At the DD-PBE0 on HSE06 geometries level, the V(Ti) defect in rutile titanium dioxide (charge -3, spin 1/2, about C1 symmetry, nucleus: Ti with 6 O at 1.75 to 2.14 Å, 1.98 Å from the atom with the most spin) (remark: this charge is never the stable one; the sign means little, as η is near 1) shows a quadrupole coupling eQVzz/h of ⁴⁷Ti of 20.9 MHz.